Simulation summary

When the (110) surface of Hf3MoRu2 (P4/mmm) (6.8 Å film) is calculated with r2SCAN, the work function φ is 4.46 eV.

We ran OFR2 on Fe₄Co₂SnSi (P-4m2, No. 115) and found that its average DOS within approximately ±0.4 eV of the Fermi level is 0.664 states/eV per atom, its DOS spin polarization near EF is -11.19 % and its maximum spin magnetic moment on a single atom is 2.786 μ_B.